Simulation summary

1. RuI3 (P-31m): r2SCAN+rVV10 lattice parameter a 6.806 Å, unit-cell parameter c 6.467 Å
2. K2AuAgO4 (Amm2): MACE-MPA-0 (machine-learned potential) (remark: without LO-TO splitting) highest Γ-point phonon frequency 557 1/cm
3. Sr5CaZn4Ga2 (P3m1): PBEsol volume per atom 27.3 A^3/atom
4. Zn7Al (P-6m2): mBEEF density of states N(E) averaged over approximately EF ± 0.4 eV 0.205 states/eV per atom